amorphous InGaZnO₄, O atom (bonded to 1 In, 1 Ga and 2 Zn at 1.85 to 2.17 Å), defect-free, quenched sample 2 by r2SCAN meta-GGA (remark: such values missed their lab check; a learned potential made the glass) → oxygen-17 quadrupolar coupling C_Q -1.94 MHz, quadrupolar asymmetry 0.83